Computed values

With PBEsol, we obtain for the band of the symmetric Si-C stretch of CH3 bonded to Si (mixed with the symmetric Si-O stretch of O bonded to two Si; one mode per cell) at the reacting site before the step O-SiMe3* + Si2Cl6 → O-Si(SiCl3)Cl2* + SiMe3Cl (earlier: SiMe3(NMe2) binds at O-H and loses NMe2 as HNMe2; SiCl3 = trichlorosilyl) on α-cristobalite SiO2(101) with 4.9 single silanols per nm² (1.6 nm² cell) (remark: not checked against measurements; less sure, as it couples to atoms that were held) an infrared intensity (per cell, field normal to the surface) of 3.2 km/mol.